Computed values

DD-RSH-CAM gives the N_Se defect in MgZn7Se8 [F-43m, no. 216] (ordered alloy, 16e site, 3 Zn + 1 Mg neighbours at a mean 2.47 Å) a distance between N and its nearest neighbor Zn in the -1 charge state of 1.96 Å and an off-center displacement of N (charge state -1) of 0.03 Å.